compound	case	method	remark	result
single Fe atom on freestanding 1T-TiS₂ monolayer with one S vacancy in the top S layer	-	rev-vdW-DF2 on r²SCAN+rVV10 geometries	the same calculation in r2SCAN+rVV10 missed its lab check	E_sheet + E_free atom − E_sheet+atom at the most stable site 4.36 eV; ΔETS for atom permeation, referenced to the gas-phase atom -2.57 eV; energy at the most stable site relative to an adatom on the pristine sheet 0.09 eV; transition-state energy of through-layer migration, adatom on the pristine layer as reference 1.88 eV
amorphous HfO₂ with 6.7 OH/nm²	reaction HfCl4 → HfCl3* + Cl* at a full inhibitor layer of trimethoxy(propyl)silane (bound by Si(nPr)(OMe)3 + H* → SiC5H13O2* + CH4O; 2.5 per nm²), less one molecule per cell,, A = 1.19 nm² per cell	optB88-vdW//r²SCAN+rVV10	not checked against measurements; from a constrained structure, not a true saddle; one patch of a glass that a learned potential made	transition-state level, with the zero of energy at the separated reactants -1.08 eV; surface reaction barrier starting from the adsorbed state 0.71 eV; ΔETS, inhibited minus uninhibited surface, each at its best site 0.92 eV
BF adsorbed on the Mo (111) facet	-	optB88-vdW//rev-vdW-DF2	the same calculation in rev-vdW-DF2 missed its lab check	ΔE_form with BH₃, HF and H₂ gases as the energy reference -2.45 eV
Si(110) slab with one H adsorbed on each Si atom of the top layer	reaction PH2(tBu) → PH(tBu)* + H* (opening one of the surface's Si-Si bonds; PH2(tBu) = (tert-butyl)phosphine), cell footprint 1.25 nm², gas pressure set to 10 Pa	transition-state theory on HSE06-D3(BJ)//r²SCAN+rVV10	r2SCAN+rVV10 missed its lab check on sticking probabilities	Arrhenius parameter Ea for the rate constant from the adsorbed state at 250 °C 1.45 eV; log10 k_fwd (k_fwd in s⁻¹, adsorbed reactant) at 250 °C -2.2; log10 kr (reverse reaction, kr in s⁻¹) at 250 °C 2.9; log10 of the gross forward rate per site in s⁻¹ at 250 °C, not corrected for the reverse reaction -11.1